Simulation summary

When a (110) slab of TiMoN (I4₁md, #109) (4.4 Å film) is calculated with MACE-MPA-0 (machine-learned potential), the surface energy is 2.36 J/m².
When a (100) slab of Pd₄AuIn (C2/m, #12) (16.8 Å film) is calculated with DFT-r2SCAN, the surface energy is 1.57 J/m².
When a (10-11) slab of YFe₆Si₆ (P6/mmm, #191) (11.1 Å film) is calculated with DFT-PBEsol, the surface energy is 2.25 J/m².
We ran PET-MAD-S 1.6 (machine-learned potential) on a (001) slab of Mo₃Pd₂N (P4₁32, #213) (8.5 Å film) and found that its surface energy is 2.82 J/m².
We ran DFT-r2SCAN on a (100) slab of Au₅Cu₂ (C2/c, #15) (12.6 Å film) and found that its surface energy is 1.18 J/m².
We ran DFT-HSE06 on the (100) surface of ScRu4Sn3 (I4/mmm) (9.0 Å film) (remark: doubtful: it includes the strain energy of another functional's geometry) and found that its surface energy is 1.79 J/m².
We ran DFT-PBEsol on a (11-20) slab of MgHf₄InN₂ (P-6m2, #187) (8.0 Å film) and found that its surface energy is 1.97 J/m².
We ran DFT-HSE06 on the (001) surface of YAgS2 (P-421m) (16.3 Å film) and found that its surface energy is 0.57 J/m².
We ran optB86b-vdW on a (101) slab of BaGaSbF (P4/nmm, #129) (8.3 Å film) (remark: doubtful: it includes the strain energy of another functional's geometry) and found that its surface energy is 0.47 J/m².
When the (100) surface of LiCaBi (Pnma) (11.5 Å film) is calculated with DFT-r2SCAN, the surface energy is 0.87 J/m².
We ran DFT (LDA) on a (11-20) slab of CdS (R3m, #160) (6.2 Å film) (remark: doubtful: it includes the strain energy of another functional's geometry) and found that its surface energy is 0.52 J/m².
When a (10-11) slab of AlB2-type CrB₂ (7.7 Å film) is calculated with TM (remark: doubtful: it includes the strain energy of another functional's geometry), the surface energy is 2.02 J/m².
We ran MACE-MPA-0 (machine-learned potential) on the (11-20) surface of Ge3C (R-3m) (3.6 Å film) and found that its surface energy is 0.36 J/m².
We ran DFT (LDA) on a (001) slab of Zr₂Zn₃ (Cmcm, #63) (8.4 Å film) (remark: doubtful: it includes the strain energy of another functional's geometry) and found that its surface energy is 2.22 J/m².
When the (10-10) surface of Fe7GaAl4 (P-3m1) (7.0 Å film) is calculated with DFT-PBEsol (remark: doubtful: the cells may differ in a second way, such as a distortion that only some of them made, so their differences needn't come from the stated change), the surface energy is 2.31 J/m².
We ran CHGNet 0.3.0 (machine-learned potential) on a (100) slab of Co₂B (I4/mcm, #140) (9.8 Å film) and found that its surface energy is 2.13 J/m².
We ran DFT-PBEsol on a (11-20) slab of CsReCl₆ (R-3, #148) (9.3 Å film) and found that its surface energy is 0.04 J/m².
When a (001) slab of Co₂Pt₂Ni₅ (C2/m, #12) (10.8 Å film) is calculated with DFT-PBEsol, the surface energy is 2.50 J/m².
When a (11-20) slab of B₂PSb (R3m, #160) (6.9 Å film) is calculated with PET-OMat-S+D3(BJ) (machine-learned potential), the surface energy is 1.45 J/m².
We ran DFT-HSE06 on a (001) slab of MgNi₄As₂ (P4₂/mnm, #136) (5.5 Å film) (remark: doubtful: it includes the strain energy of another functional's geometry) and found that its surface energy is 1.51 J/m².
When a (110) slab of anatase-type ZrO₂ (I4₁/amd, #141) (5.7 Å film) is calculated with rigid-ion Morse (force field), the surface energy is 2.64 J/m². Experimentally, ZrO2 (amorphous) has a mean surface energy of 0.7 J/m² (surface enthalpy, derived from calorimetric data).
We ran DFT-r2SCAN on a (10-10) slab of La₂Pd₃Zn₆ (P-62m, #189) (13.2 Å film) and found that its surface energy is 1.11 J/m².
When a (001) slab of CoPt₂ (Cmcm, #63) (7.6 Å film) is calculated with DFT-PBEsol, the surface energy is 2.49 J/m².
We ran DFT-HSE06 on a (110) slab of TaCuZn₂ (P4/mmm, #123) (5.9 Å film) (remark: doubtful: it includes the strain energy of another functional's geometry) and found that its surface energy is 1.95 J/m².